DFT results

Co3Ni2Si5 (P4/mmm), (110) surface, 7.9 Å film by HISS → electron work function 4.90 eV
AlNi2Nb(110) slab (P4/mmm, #123), 5.9 Å thick film by HSE06 → electron work function 4.33 eV
ZnZr4Sb(101) slab (P4/mcc, #124), 4.3 Å thick film by r2SCAN → electron work function 3.81 eV
Au2PtMg3(101) slab (P4/mmm, #123), 12.1 Å thick film by BEEF-vdW → electron work function 4.00 eV
Ag3AuY2(110) slab (P4mm, #99), 5.2 Å thick film by SOGGA → electron work function 3.37 eV
Ca2Pd3 (P4/mbm), (101) surface, 10.7 Å film by r2SCAN → electron work function 2.96 eV
Al2MoTi3(11-20) slab (P-3m1, #164), 8.9 Å thick film by r2SCAN+rVV10 → electron work function 4.68 eV
LaCoSb2 (P4/nmm), (100) surface, 6.5 Å film by PBEsol → electron work function 3.61 eV
Ni6HfSi6(10-11) slab (P6/mmm, #191), 7.4 Å thick film by r2SCAN → electron work function 4.90 eV
RhTi2C(11-20) slab (R-3m, #166), 4.4 Å thick film by HSE06 → electron work function 3.63 eV
D019 InTi3(10-10) slab, 5.1 Å thick film by LDA → electron work function 4.06 eV
ScSbSe, thin film exposing the (110) face, ca. 11 Å thick, in the ordered crystal's own setting, outermost Sc sites occupied by Y by PBEsol → electron work function 3.47 eV
Pd3In2Sb, (110) film, about 12 Å thick (on the ordered crystal's own axes), with Ga for the outermost In by r2SCAN → electron work function 4.53 eV
Ga5Ge(100) slab (Cmmm, #65), 11.7 Å thick film by PBEsol → electron work function 4.28 eV
PtRuHfSi2(100) slab (I-4m2, #119), 3.9 Å thick film by WC → electron work function 4.47 eV
GaPd2Y, thin film exposing the (100) face, with a thickness of about 7 Å by PBEsol → electron work function 4.40 eV
Al2CoY(001) slab (Cmcm, #63), 10.5 Å thick film by r2SCAN+rVV10+SOC → electron work function 4.08 eV
Pt5RhTa6(001) slab (Immm, #71), 17.8 Å thick film by r2SCAN → electron work function 4.50 eV
Sn3CuNi3(010) slab (Cm, #8), 10.1 Å thick film by r2SCAN → electron work function 4.57 eV
In5NiPd6(001) slab (Immm, #71), 19.4 Å thick film by HSE06 → electron work function 4.34 eV
ScSrP(100) slab (P4/nmm, #129), 22.9 Å thick film by MS1 → electron work function 3.14 eV
InGa3, (100) film, about 8 Å thick ({110} on the underlying tetragonal axes), with Pd for the outermost Ga by HSE06 → electron work function 3.89 eV
LaRhSb2 (P4/nmm), (101) surface, 12.0 Å film by MS-B86bl → electron work function 3.97 eV
Rh4Pt5Zn (P4/mmm), (101) surface, 5.4 Å film by HSE06 → electron work function 5.09 eV
ZnCo3(11-20) slab (R-3m, #166), 7.5 Å thick film by HISS → electron work function 4.39 eV
Pt3V(0001) slab (P6_3/mmc, #194), 8.9 Å thick film by HSE06 (remark: doubtful) → electron work function 5.10 eV
SnAuPdSb, thin film exposing the (11-20) face, ≈8 Å thick, Sn → Pb substitution at the outermost Sn sites by optPBE-vdW → electron work function 4.53 eV
InAgPtSc, thin film exposing the (110) face, with a thickness of about 12 Å by MS0 → electron work function 4.14 eV
WNb2(001) slab (I4/mmm, #139), 4.9 Å thick film by r2SCAN+SOC → electron work function 3.51 eV
Cu4Ag3(100) slab (I4/mmm, #139), 5.7 Å thick film by r2SCAN (remark: doubtful: the cells may differ in a second way, such as a distortion that only some of them made, so their differences needn't come from the stated change) → electron work function 4.26 eV
Cu8CaAs4(101) slab (I4/m, #87), 10.7 Å thick film by HSE06 → electron work function 4.99 eV
MnRb2I6(111) slab (Fm-3m, #225), 12.8 Å thick film by r2SCAN+rVV10 → electron work function 5.64 eV